DFT results

According to PBE0, ordered Mg₀.₂Cd₀.₄Zn₀.₄Te (Cm, no. 8) has a calculated largest energy gap near the Fermi level of 2.437 eV and a calculated electronic gap between occupied and empty levels of 2.437 eV.

At the GGA-PBE level, ordered Sc₀.₆In₀.₄N (R3̄m, no. 166) shows a calculated largest energy gap near the Fermi level of 1.210 eV and a calculated electronic gap between occupied and empty levels of 1.210 eV.

According to r²SCAN, a neutral indium vacancy (V_{In}) in wolframite InNbO₄ (24 atoms per supercell) has a calculated largest energy gap near the Fermi level of 2.693 eV and a calculated electronic gap between occupied and empty levels of 0.559 eV.

According to PBE0@PBE, a lithium-for-sodium substitution (Li_{Na}) (site 1 of 2) in ordered K₀.₂Na₀.₈Cl (C2/m, no. 12) (1 out of 12) has a calculated largest energy gap near the Fermi level of 7.210 eV and a calculated electronic gap between occupied and empty levels of 7.210 eV.

At the GGA-PBE level, a neutral Fe vacancy in rhombohedral BiFeO3 (R3c) (30-atom cell) shows a calculated largest energy gap near the Fermi level of 0.455 eV and a calculated electronic gap between occupied and empty levels of 0.000 eV.

According to LDA, As substituting for Se (6-fold site) in rhombohedral Sb2Se3 (R-3m) (1 in 21) has a calculated largest energy gap near the Fermi level of 0.232 eV and a calculated electronic gap between occupied and empty levels of 0.000 eV. Measurements on undoped Sb2Se3 (Pnma) find a band gap of 1.2 eV (300 K).

According to revTPSS, a molybdenum-for-tantalum substitution (Mo_{Ta}) in AlO₄Ta (P2/c, no. 13) (1 out of 4) has a calculated largest energy gap near the Fermi level of 2.081 eV and a calculated electronic gap between occupied and empty levels of 0.340 eV.

According to GGA-PBE, AlNbO₄ (Pbcn, no. 60) has a calculated largest energy gap near the Fermi level of 2.693 eV and a calculated electronic gap between occupied and empty levels of 2.693 eV.